With PBE0-D3(BJ), we obtain for the gas-phase reaction LaEtCl2 → LaCl2 + Et a R(La-C_LG) in the reactant, LG = leaving group of 2.411 Å, a Wiberg-Mayer bond order to the leaving group (total) of 0.85, a relaxed force constant of the breaking bond of 138 N/m, a sum of Bader atomic charges over the leaving ligand in the reactant of -0.52 e and a De (frozen fragment geometries) of 304 kJ mol⁻¹.
With PBE0-D3(BJ), we obtain for the gas-phase reaction LaCp2Ph → LaCp2 + Ph a R(La-C_LG) in the reactant, LG = leaving group of 2.447 Å, a Wiberg-Mayer bond order to the leaving group (total) of 0.77, a relaxed force constant of the breaking bond of 136 N/m, a sum of Bader atomic charges over the leaving ligand in the reactant of -0.63 e and a De (frozen fragment geometries) of 340 kJ mol⁻¹.